Relaxed structures from a DFT study of Ta substituting for Si at the (112)[1-10] symmetric tilt grain boundary in C11b MoSi2

They can include metastable forms and reference structures, such as a clean host or a free molecule. Learned potentials proposed many of the starting structures, and made any amorphous part.

A bicrystal and its third vector (Mo56Si111Ta), relaxed in r2SCAN:
168
Lattice="9.056 0 0 4.528 9.0347 0 0 0 28.2492" pbc="T T T"
Mo 1.132 0.514 0
Mo 5.66 0.515 0
Mo 5.66 5.032 0
Mo 10.188 5.031 0
Si 3.396 4.012 1.129
Si 7.924 4.012 1.129
Si 7.924 8.531 1.13
Si 12.452 8.531 1.13
Si 5.66 2.733 1.343
Si 10.188 2.733 1.343
Si 10.188 7.25 1.343
Si 5.66 7.25 1.342
Mo 3.396 1.69 2.202
Mo 7.924 1.69 2.202
Mo 3.396 6.207 2.201
Mo 7.924 6.207 2.201
Si 1.132 0.558 2.747
Si 5.66 0.558 2.744
Si 5.66 5.075 2.745
Si 10.188 5.075 2.745
Si 3.396 3.954 3.555
Si 7.923 3.954 3.555
Si 7.923 8.472 3.556
Si 12.452 8.472 3.556
Mo 5.66 2.82 4.091
Mo 10.188 2.819 4.093
Mo 5.66 7.337 4.091
Mo 10.188 7.337 4.092
Si 3.395 1.701 4.742
Si 7.924 1.701 4.742
Si 3.395 6.218 4.74
Si 7.924 6.218 4.74
Si 5.659 0.55 5.409
Si 1.131 0.553 5.421
Si 5.659 5.068 5.412
Si 10.187 5.067 5.411
Mo 3.395 3.953 6.091
Mo 7.924 3.953 6.091
Mo 7.923 8.472 6.09
Mo 12.452 8.472 6.09
Si 5.659 2.832 6.699
Si 10.187 2.835 6.704
Si 5.659 7.352 6.689
Si 10.187 7.352 6.701
Si 3.396 1.682 7.391
Si 7.922 1.682 7.39
Si 3.393 6.204 7.395
Si 7.925 6.204 7.396
Mo 1.131 0.571 8.034
Mo 5.659 0.565 8.012
Mo 5.659 5.082 8.012
Mo 10.187 5.082 8.02
Si 3.398 3.97 8.688
Si 7.92 3.97 8.688
Si 7.92 8.493 8.695
Si 12.454 8.493 8.695
Si 10.187 2.797 9.34
Si 5.659 7.335 9.285
Si 5.659 2.818 9.358
Si 10.187 7.332 9.353
Mo 3.392 1.7 10.015
Mo 7.926 1.7 10.015
Mo 3.401 6.224 10.01
Mo 7.917 6.224 10.01
Si 5.659 0.556 10.539
Si 10.187 5.079 10.547
Si 5.659 5.094 10.564
Si 1.131 0.589 10.692
Si 3.398 3.96 11.349
Si 7.92 3.96 11.35
Si 7.917 8.486 11.345
Si 12.456 8.486 11.344
Mo 5.659 2.818 11.889
Mo 10.187 2.851 11.914
Mo 5.659 7.311 11.868
Mo 10.187 7.341 11.896
Si 3.376 1.739 12.696
Si 7.942 1.739 12.696
Si 3.343 6.284 12.742
Si 7.975 6.283 12.743
Si 5.659 0.508 12.965
Si 5.659 4.993 12.987
Si 10.187 5.027 12.986
Ta 1.131 1.204 14.124
Mo 3.357 4.01 14.124
Mo 7.961 4.009 14.124
Si 5.658 7.632 14.124
Mo 8.028 8.508 14.124
Mo 12.345 8.508 14.124
Si 5.659 0.508 15.283
Si 5.659 4.993 15.262
Si 10.187 5.027 15.263
Si 3.343 6.284 15.506
Si 7.975 6.283 15.506
Si 3.376 1.74 15.552
Si 7.942 1.74 15.553
Mo 10.187 2.851 16.335
Mo 5.659 2.818 16.359
Mo 5.659 7.311 16.38
Mo 10.187 7.341 16.353
Si 3.398 3.96 16.899
Si 7.92 3.96 16.899
Si 7.917 8.486 16.904
Si 12.456 8.486 16.904
Si 1.131 0.589 17.557
Si 5.659 0.556 17.71
Si 5.659 5.094 17.685
Si 10.187 5.079 17.701
Mo 3.392 1.7 18.234
Mo 7.926 1.7 18.234
Mo 3.401 6.224 18.239
Mo 7.917 6.224 18.238
Si 5.659 2.818 18.891
Si 10.187 2.797 18.909
Si 10.187 7.332 18.896
Si 5.659 7.335 18.964
Si 3.398 3.97 19.561
Si 7.921 3.97 19.56
Si 7.92 8.493 19.553
Si 12.454 8.493 19.554
Mo 1.131 0.571 20.215
Mo 5.659 0.565 20.237
Mo 5.659 5.082 20.237
Mo 10.187 5.082 20.229
Si 3.397 1.682 20.858
Si 7.922 1.682 20.858
Si 3.393 6.204 20.854
Si 7.925 6.204 20.853
Si 5.659 2.832 21.55
Si 10.187 2.835 21.545
Si 10.188 7.352 21.547
Si 5.66 7.352 21.56
Mo 3.395 3.954 22.158
Mo 7.924 3.954 22.158
Mo 7.923 8.472 22.159
Mo 12.452 8.472 22.159
Si 5.66 0.55 22.84
Si 1.131 0.553 22.827
Si 5.66 5.067 22.837
Si 10.188 5.067 22.838
Si 3.395 1.701 23.507
Si 7.924 1.701 23.507
Si 3.395 6.218 23.508
Si 7.924 6.218 23.508
Mo 5.66 2.82 24.158
Mo 10.188 2.819 24.156
Mo 5.66 7.337 24.158
Mo 10.188 7.337 24.157
Si 3.396 3.954 24.694
Si 7.924 3.954 24.694
Si 7.924 8.472 24.693
Si 12.452 8.472 24.693
Si 1.132 0.558 25.502
Si 5.66 0.558 25.505
Si 5.66 5.075 25.504
Si 10.188 5.075 25.504
Mo 3.396 1.69 26.047
Mo 7.924 1.69 26.047
Mo 3.396 6.207 26.048
Mo 7.924 6.207 26.047
Si 5.66 2.733 26.907
Si 10.188 2.733 26.906
Si 10.188 7.25 26.906
Si 5.66 7.25 26.907
Si 3.396 4.012 27.12
Si 7.924 4.012 27.12
Si 7.924 8.531 27.119
Si 12.452 8.531 27.119
